{"formula": "hydroxylated monoclinic ZrO2(001), with 7.5 bridging OH per nm², after replacing 1.9 OH per nm² by F", "case": "1.07 nm² cell", "xc": "r²SCAN+rVV10", "average Bader charge, before surface modification, on surface Zr atoms that receive 1 added F [e]": 2.66, "post-modification mean Bader charge of surface Zr bound to 1 added F [e]": 2.68, "mean Zr–O back-bond length before modification, for back bonds that stay intact, surface Zr bonded to 1 of the added F [Å]": 2.139, "average length of the unbroken Zr–O back bonds after surface modification, for surface Zr atoms with 1 added F attached [Å]": 2.133}
{"formula": "initially bare bixbyite Y2O3(111), after adsorbing 9.3 HBr per nm²", "case": "1.94 nm² cell", "xc": "r²SCAN+rVV10", "remark": "a rebuilt layer, which a real surface needn't reach", "average Bader charge, before surface modification, on surface O atoms that receive 1 added H [e]": -1.45, "post-modification mean Bader charge of surface O bound to 1 added H [e]": -1.37, "mean O–Y back-bond length before modification, for back bonds that stay intact, surface O bonded to 1 of the added H [Å]": 2.229, "average length of the unbroken O–Y back bonds after surface modification, for surface O atoms with 1 added H attached [Å]": 2.383}
{"formula": "OH-terminated MgO(111) (initial bridging hydroxyl density 13.1 nm⁻²) with 9.8 OH/nm² exchanged for Br", "case": "A = 0.92 nm² per surface cell", "xc": "r²SCAN+rVV10", "remark": "a rebuilt layer, which a real surface needn't reach", "initial mean Bader charge on lifted surface Mg with 4 bonds to added Br [e]": 1.75, "mean Bader charge after the modification, lifted surface Mg bonded to 4 Br of the added atoms [e]": 1.69}
{"formula": "initially clean amorphous InGaZnO₄ with 7.7 O atoms per nm² replaced by S", "case": "A = 1.16 nm² per surface cell", "xc": "r²SCAN+rVV10", "remark": "a rebuilt layer, which a real surface needn't reach; one patch of a glass that a learned potential made; the slab may be too thin", "initial mean Bader charge on lifted surface Zn with 3 bonds to added S [e]": 1.33, "mean Bader charge after the modification, lifted surface Zn bonded to 3 S of the added atoms [e]": 1.04}
{"formula": "hydroxylated rutile SnO₂(110) slab (OH_t = 4.7 nm⁻², OH_b = 4.7 nm⁻²) after OH→Br exchange of 9.3 nm⁻²", "case": "A = 1.29 nm² per surface cell", "xc": "r²SCAN+rVV10", "remark": "sensitive to the slab's thickness", "average Bader charge, before surface modification, on surface Sn atoms that receive 1 added Br [e]": 2.60, "post-modification mean Bader charge of surface Sn bound to 1 added Br [e]": 2.46, "mean Sn–O back-bond length before modification, for back bonds that stay intact, surface Sn bonded to 1 of the added Br [Å]": 2.078, "average length of the unbroken Sn–O back bonds after surface modification, for surface Sn atoms with 1 added Br attached [Å]": 2.079}
{"formula": "initially bare α-MoO3(010), after adsorbing 5.4 HCl per nm²", "case": "1.29 nm² cell", "xc": "r²SCAN+rVV10", "remark": "a rebuilt layer, which a real surface needn't reach; the slab may be too thin", "average Bader charge, before surface modification, on surface O atoms that receive 1 added H [e]": -1.13, "post-modification mean Bader charge of surface O bound to 1 added H [e]": -1.21, "mean O–Mo back-bond length before modification, for back bonds that stay intact, surface O bonded to 1 of the added H [Å]": 1.939, "average length of the unbroken O–Mo back bonds after surface modification, for surface O atoms with 1 added H attached [Å]": 1.958}